| Crystal | Case | Method | Remark | Result |
|---|---|---|---|---|
| Si(001)-2×1 with adsorbed H on all spectator sites | band of the rock of SiH3 bonded to Ge (2 modes per cell) at the reacting site after the step SiH3Cl(g) → SiH3* + Cl* (at the two atoms of one dimer (bare Ge and bare Ge)), 2.4 nm² per periodic cell | rev-vdW-DF2 | the product may have lower forms | intensity-weighted average harmonic wavenumber 491 1/cm |
| (101) surface of α-cristobalite SiO₂ with 4.9 Q³ silanols/nm² | gain peak (mostly the antisymmetric C-H stretch of CH3 bonded to N) in the infrared difference spectrum (after less before, reacting groups only, field normal to the surface, 20 cm-1 line width) of the step O-Hf(C5H5)(NMe2)2* → O-HfH(C5H5)(NMe2)* + MeN=CH2 (earlier: HfCp(NMe2)3 binds at O-H and loses NMe2 as HNMe2), 1.6 nm² per periodic cell | r2SCAN+rVV10 | such values missed their lab check in r2SCAN+rVV10; the product may have lower forms | harmonic frequency 3111 1/cm |